First-principles data

monoclinic InTaO3 (space group C2/m, no. 12) by r2SCAN meta-GGA => electron effective mass 0.60 m_e
monoclinic Y2OS2 (space group P2_1/c, no. 14), Br_S (5-fold site), substituted fraction x = 1/16 by HSE06 hybrid DFT => computed widest gap in the density of states around EF 3.182 eV, computed HOMO-LUMO gap 0.055 eV, net spin magnetisation per cell 1 μ_B, largest local spin magnetic moment μ_spin 0.112 μ_B
tetragonal MgY2Te4 (space group I4_1/amd, no. 141), Se_Te, substituted fraction x = 1/16 by HSE06 hybrid DFT => computed widest gap in the density of states around EF 1.282 eV, computed HOMO-LUMO gap 1.282 eV
hexagonal MoNi7 (space group P-6m2, no. 187), neutral Mo_Ni (site 3 of 3), 24-site supercell, μ_Mo at the Mo-rich limit by SevenNet-0 (machine-learned potential) => defect formation energy -0.2 eV
hexagonal TiS2 (space group P6_3mc, no. 186), freestanding sheet, layer number N = 1 by HSE06+D3 => computed minimum vertical band gap 1.175 eV
tetragonal Mg6MnFeO8 (space group P4/mmm, no. 123), S_O (next to 6 Mg), substituted fraction x = 1/16 by HSE06 hybrid DFT => net spin magnetisation per cell 2 μ_B, largest local spin magnetic moment μ_spin 4.547 μ_B
hexagonal Cu3Sn (space group P6_3/mmc, no. 194) by r2SCAN+rVV10 => average DOS within approximately ±0.4 eV of the Fermi level 0.269 states/eV per atom
triclinic Ra2IBr7 (space group P1, no. 1) by DFT (PBEsol) => computed electronic band gap 1.6 eV
cubic V4Co3Ru (space group Im-3m, no. 229) by HSE06 hybrid DFT => total magnetic moment per atom 0.9 μ_B/atom
hexagonal Zr3MnAl3Si2 (space group P-62m, no. 189), (10-10) face, 17.0 Å thin film by r2SCAN+rVV10 => average DOS within approximately ±0.2 eV of the Fermi level 0.424 states/eV per atom
Pd12Sn3Bi (space group P4/mmm), neutral Bi-on-Sn antisite (site 1 of 2), 32-atom cell by DFT (PBEsol) => average DOS within approximately ±0.4 eV of the Fermi level 0.366 states/eV per atom
tetragonal SrRuIrGa2 (space group I-4m2, no. 119) by r2SCAN+SOC => average DOS within approximately ±0.2 eV of the Fermi level 0.705 states/eV per atom
orthorhombic NiIn2 (space group Fddd, no. 70), (010) face, 7.0 Å thin film by r2SCAN meta-GGA => mean distance to the closest neighbouring atom 2.598 angstrom, vertical distance between the film's topmost and bottommost nuclei 6.271 angstrom, smallest interatomic separation 2.522 angstrom
orthorhombic HfPdSi (space group Pnma, no. 62), Ni_Pd, 25% Ni doping by r2SCAN meta-GGA => lattice constant a 6.537 angstrom, cell parameter along the b axis 3.838 angstrom, cell parameter along the c axis 7.479 angstrom, average nearest-neighbor distance at the 12-coordinate dopant site 2.762 angstrom, change in average atomic volume -2.410 %
Ni5SiSe2 (space group I4/mmm), sheet, 1 layer by PBEsol+DMFT => max. long-lived d moment (PM state) 0.098 μ_B, highest instantaneous on-site magnetic moment of the d electrons 1.024 μ_B, ratio of the quasiparticle effective mass to the band mass 1.338
Ru4IrCo5 (space group P3m1), Cu substituting for Co (site 1 of 5), 20% Cu by r2SCAN meta-GGA => average DOS within approximately ±0.4 eV of the Fermi level 0.851 states/eV per atom, spin polarisation in the vicinity of the Fermi level -29.42 %, net spin magnetisation per cell 7.124 μ_B, largest local spin magnetic moment μ_spin 1.902 μ_B
orthorhombic Nb3Pd (space group Cmmm, no. 65), (010) face, 4.4 Å thin film by HSE06 hybrid DFT => electron work function 4.3 eV
KBaTa2O6 (space group Fm-3m), neutral N interstitial, 30-atom cell by HSE06 hybrid DFT => average DOS within approximately ±0.4 eV of the Fermi level 0.122 states/eV per atom
SnAsTe3, Al_As in a sheet, substituted fraction x = 1/7 by DFT (PBEsol) => average DOS within approximately ±0.4 eV of the Fermi level 0.427 states/eV per atom
trigonal CaLaAl2Si2 (space group P-3m1, no. 164), neutral Va_Ca, 24 atoms/cell by HISS+SOC => average DOS within approximately ±0.4 eV of the Fermi level 0.353 states/eV per atom
beta-Ti3Au (space group Pm-3n), Co substituting for Ti, 1 in 24 by DFT (PBEsol) => average DOS within approximately ±0.4 eV of the Fermi level 1.017 states/eV per atom
monoclinic ZrTe3 (space group P2_1/m, no. 11), S_Te (site 1 of 3), substituted fraction x = 1/24 by r2SCAN+rVV10 => substitutional energy -0.7 eV
ThCo9Si2 (space group I41/amd), neutral Co vacancy (10-fold site), 24-atom cell, from the pure elements by r2SCAN meta-GGA => defect formation energy 1.3 eV
wurtzite InP (space group P63mc), Ni substituting for In, 1 in 18 by vdW-DF2 (remark: doubtful: it includes the strain energy of another functional's geometry) => substitutional energy 1.1 eV